{"compound": "Ta₂WOs", "space_group": "Fm3̄m, #225", "method": "r2SCAN", "root mean square Fermi velocity [10⁵ m/s]": 6.19}
{"compound": "Ag3Hg", "space_group": "Pm-3m", "method": "r2SCAN", "root mean square Fermi velocity [10⁵ m/s]": 13.13, "unscreened plasma frequency along a [eV]": 8.19, "b-axis plasma frequency [eV]": 8.19, "plasma frequency along the c axis [eV]": 8.19}
{"compound": "InTiS₂", "space_group": "P6₃/mmc, #194", "method": "r2SCAN", "root mean square Fermi velocity [10⁵ m/s]": 4.82, "unscreened plasma frequency along a [eV]": 4.83, "b-axis plasma frequency [eV]": 4.83, "plasma frequency along the c axis [eV]": 1.78}
{"compound": "Ta₇Nb₁₁Te₂₄", "space_group": "Pm, #6", "method": "r2SCAN", "root mean square Fermi velocity [10⁵ m/s]": 2.52, "unscreened plasma frequency along a [eV]": 0.47, "b-axis plasma frequency [eV]": 2.94, "plasma frequency along the c axis [eV]": 0.45, "ωp,max/ωp,mid (r2SCAN)": 6.2}
{"compound": "As5Te4", "space_group": "P-3m1", "method": "r2SCAN", "root mean square Fermi velocity [10⁵ m/s]": 9.68, "unscreened plasma frequency along a [eV]": 6.60, "b-axis plasma frequency [eV]": 6.60, "plasma frequency along the c axis [eV]": 5.24}
{"compound": "MgHf₃N₄", "space_group": "Pm3̄m, #221", "method": "r2SCAN", "root mean square Fermi velocity [10⁵ m/s]": 11.73}
{"compound": "Ta₄CN₃", "space_group": "P6̄m2, #187", "method": "r2SCAN", "root mean square Fermi velocity [10⁵ m/s]": 3.77, "unscreened plasma frequency along a [eV]": 4.35, "b-axis plasma frequency [eV]": 4.35, "plasma frequency along the c axis [eV]": 2.84}
{"compound": "Sc₃As₂Se", "space_group": "Immm, #71", "method": "r2SCAN", "root mean square Fermi velocity [10⁵ m/s]": 6.40, "unscreened plasma frequency along a [eV]": 3.69, "b-axis plasma frequency [eV]": 4.28, "plasma frequency along the c axis [eV]": 3.97}
{"compound": "GaAl₄", "space_group": "I4/mmm, #139", "method": "r2SCAN", "root mean square Fermi velocity [10⁵ m/s]": 15.10, "unscreened plasma frequency along a [eV]": 11.54, "b-axis plasma frequency [eV]": 11.54, "plasma frequency along the c axis [eV]": 11.40}
{"compound": "TiTaCS₂", "space_group": "Pnma, #62", "method": "r2SCAN", "root mean square Fermi velocity [10⁵ m/s]": 6.00, "unscreened plasma frequency along a [eV]": 4.80, "b-axis plasma frequency [eV]": 4.42, "plasma frequency along the c axis [eV]": 0.71}
{"compound": "AgTe₄", "space_group": "R3̄m, #166", "method": "r2SCAN", "root mean square Fermi velocity [10⁵ m/s]": 9.60, "unscreened plasma frequency along a [eV]": 6.07, "b-axis plasma frequency [eV]": 6.07, "plasma frequency along the c axis [eV]": 7.14}
{"compound": "SrY₂Te₃", "space_group": "P6₃/mmc, #194", "method": "r2SCAN", "root mean square Fermi velocity [10⁵ m/s]": 4.74, "unscreened plasma frequency along a [eV]": 3.50, "b-axis plasma frequency [eV]": 3.50, "plasma frequency along the c axis [eV]": 1.95}
{"compound": "Pt2Cu4Zn", "space_group": "C2/m", "method": "r2SCAN", "root mean square Fermi velocity [10⁵ m/s]": 7.10, "unscreened plasma frequency along a [eV]": 6.39, "b-axis plasma frequency [eV]": 5.86, "plasma frequency along the c axis [eV]": 6.14}
{"compound": "SrTaN₂", "space_group": "R3̄m, #166", "method": "r2SCAN", "root mean square Fermi velocity [10⁵ m/s]": 6.26, "unscreened plasma frequency along a [eV]": 5.51, "b-axis plasma frequency [eV]": 5.51, "plasma frequency along the c axis [eV]": 4.17}
{"compound": "YRuGeH", "space_group": "P4/nmm, #129", "method": "r2SCAN", "root mean square Fermi velocity [10⁵ m/s]": 3.46, "middle plasma frequency divided by the lowest": 1.9}
{"compound": "MgSc₃N₄", "space_group": "Pm3̄m, #221", "method": "r2SCAN", "root mean square Fermi velocity [10⁵ m/s]": 3.08, "unscreened plasma frequency along a [eV]": 3.19, "b-axis plasma frequency [eV]": 3.19, "plasma frequency along the c axis [eV]": 3.19}
{"compound": "BaCaAg₄", "space_group": "P6/mmm, #191", "method": "r2SCAN", "root mean square Fermi velocity [10⁵ m/s]": 7.51, "unscreened plasma frequency along a [eV]": 4.64, "b-axis plasma frequency [eV]": 4.64, "plasma frequency along the c axis [eV]": 3.05}
{"compound": "Cu₄Zn₃Al", "space_group": "R3̄m, #166", "method": "r2SCAN", "root mean square Fermi velocity [10⁵ m/s]": 13.32, "unscreened plasma frequency along a [eV]": 9.02, "b-axis plasma frequency [eV]": 9.02, "plasma frequency along the c axis [eV]": 8.58}
{"compound": "nickeline (NiAs)", "space_group": "P63/mmc", "method": "r2SCAN", "root mean square Fermi velocity [10⁵ m/s]": 7.31, "unscreened plasma frequency along a [eV]": 6.54, "b-axis plasma frequency [eV]": 6.54, "plasma frequency along the c axis [eV]": 6.99}
{"compound": "WRe₂Al", "space_group": "Fm3̄m, #225", "method": "r2SCAN", "root mean square Fermi velocity [10⁵ m/s]": 6.18}
{"compound": "yttrium disilicide (YSi₂)", "space_group": "P6/mmm, #191", "method": "r2SCAN", "root mean square Fermi velocity [10⁵ m/s]": 7.79, "unscreened plasma frequency along a [eV]": 7.85, "b-axis plasma frequency [eV]": 7.85, "plasma frequency along the c axis [eV]": 5.37}
{"compound": "KBaNb₂O₆", "space_group": "Fm3̄m, #225", "method": "r2SCAN", "root mean square Fermi velocity [10⁵ m/s]": 6.32, "unscreened plasma frequency along a [eV]": 3.83, "b-axis plasma frequency [eV]": 3.83, "plasma frequency along the c axis [eV]": 3.83}
{"compound": "HfSe", "space_group": "P-6m2", "method": "r2SCAN", "root mean square Fermi velocity [10⁵ m/s]": 3.34, "unscreened plasma frequency along a [eV]": 0.88, "b-axis plasma frequency [eV]": 0.88, "plasma frequency along the c axis [eV]": 1.18}
{"compound": "Sc3ZrN4", "space_group": "Pm-3m", "method": "r2SCAN", "root mean square Fermi velocity [10⁵ m/s]": 8.98, "unscreened plasma frequency along a [eV]": 4.94, "b-axis plasma frequency [eV]": 4.94, "plasma frequency along the c axis [eV]": 4.94}